DFT results

r2SCAN ΔSCF on r2SCAN+rVV10 geometries run on clean (001) face of TiSi₂ in the C54 structure, surface Si atom (bonded to H, 2 Si and 4 Ti; level with the adsorbate-free surface's top heavy atom) beside adsorbed atomic H, coverage 0.64 per nm² (remark: its lab check passed, but had no case like this; the thin slab distorts; the surface is metastable, as it has a lower form) finished: core-level Si 2p3/2 binding energy (from the Fermi level, calibrated to one measured line) = 99.49 eV, core-level Si 2p3/2 binding-energy shift (relative to the substrate's own line) = 0.51 eV, initial-state part of the Si 2p3/2 shift (relative to the substrate's own line) = 0.59 eV, final-state (screening) part of the Si 2p3/2 shift (relative to the substrate's own line) = -0.08 eV
PBEsol ΔSCF on r2SCAN+rVV10 geometries run on Si(100)-(2×1), with one OH and one H on each dimer, and every OH on the same side of the row, surface Si atom (bonded to H and 2 Si, and to C of the adsorbate; 1.4 Å below the adsorbate-free surface's top heavy atom) beside reacted acetylacetone (enol) (inserted into a surface Si-Si bond), coverage 0.85 per nm² (remark: other products may be lower) finished: core-level Si 2p3/2 binding energy (from the vacuum level of the adsorbate-free surface, calibrated to one measured line) = 104.08 eV, core-level Si 2p3/2 binding-energy shift (relative to the substrate's own line) = 0.37 eV
RPBE ΔSCF on r2SCAN+rVV10 geometries run on bare W(110), Si atom (in H7NSi3; bonded to 2 H and N, and to 2 W of the surface; Si-N 1.83 Å, Si-surface W 2.51 to 2.70 Å) of reacted trisilylamine (split into H8NSi3 (on W) and H (on W)), coverage 0.88 per nm² (remark: its lab check passed, but had no case like this; other products may be lower) finished: core-level Si 2p3/2 binding energy (from the Fermi level, calibrated to one measured line) = 100.12 eV
PBEsol ΔSCF on r2SCAN+rVV10 geometries run on β-Si3N4(0001) with 6.0 F and 6.0 NH per nm², surface Si atom (bonded to 3 N, and to C of the adsorbate; 1.2 Å below the adsorbate-free surface's top heavy atom) beside reacted AlMe3 (split into C2H6AlF (with F from the slab, with no bond to the surface) and CH3 (on Si)), coverage 0.67 per nm² (remark: its lab check passed, but had no case like this; other products may be lower) finished: core-level Si 2p3/2 binding energy (from the vacuum level of the adsorbate-free surface, calibrated to one measured line) = 106.50 eV, core-level Si 2p3/2 binding-energy shift (relative to the substrate's own line) = -0.13 eV
RPBE ΔSCF on r2SCAN+rVV10 geometries run on O-covered Ir(111) (0.25 ML, fcc sites, 2×2), Si atom (in C3H9Si; bonded to 3 C, and to O of the surface) of reacted SiMe3Cl (split into C3H9Si (on O) and Cl (on Ir)), coverage 0.98 per nm² (remark: its lab check passed, but had no case like this; other products may be lower) finished: core-level Si 2p3/2 binding energy (from the Fermi level, calibrated to one measured line) = 100.21 eV
r2SCAN ΔSCF on r2SCAN+rVV10 geometries run on (101) surface of α-cristobalite SiO₂ with Si-CH₃ groups at a coverage of 4.9 nm⁻², surface Si atom (bonded to 3 O, and to C of the adsorbate; 2.2 Å below the adsorbate-free surface's top heavy atom) beside reacted hexafluorobutadiene (turned into C5H3F6 (with CH3 from the slab, on Si)), coverage 0.61 per nm² (remark: its lab check passed, but had no case like this; other products may be lower) finished: core-level Si 2p3/2 binding energy (from the vacuum level of the adsorbate-free surface, calibrated to one measured line) = 107.42 eV, core-level Si 2p3/2 binding-energy shift (relative to the substrate's own line) = -0.05 eV, initial-state part of the Si 2p3/2 shift (relative to the substrate's own line) = 0.19 eV, final-state (screening) part of the Si 2p3/2 shift (relative to the substrate's own line) = -0.24 eV
r2SCAN ΔSCF on r2SCAN+rVV10 geometries run on clean (111) surface of copper, Si atom (bonded to 2 H, and to 2 Cu of the surface) of intact adsorbed SiH2I2, coverage 1.14 per nm² (remark: its lab check passed, but had no case like this; partly dissociated, with a bond stretched by over 18%; at best metastable, as a reacted form is lower) finished: core-level Si 2p3/2 binding energy (from the Fermi level, calibrated to one measured line) = 100.17 eV
PBEsol ΔSCF on r2SCAN+rVV10 geometries run on amorphous InGaZnO₄ with a surface OH density of 6.9 nm⁻², Si atom (in C6H18N3Si; bonded to 3 N, and to O of the surface) of reacted SiH(NMe2)3 (split into C6H18N3Si (on O) and H (on Ga)), coverage 0.86 per nm² (remark: its lab check passed, but had no case like this; one small patch, and a learned potential made the glass; the surface is metastable, as it has a lower form; other products may be lower) finished: core-level Si 2p3/2 binding energy (from the vacuum level of the adsorbate-free surface, calibrated to one measured line) = 106.26 eV